monoclinic ZnCrF$_{5}$ (C2/c, monoclinic) was studied in PBE+U, where its lattice constant a equals 8.413 Å, its lattice constant b equals 6.544 Å, its lattice constant c equals 7.608 Å and its β of the conventional cell equals 116.5 °.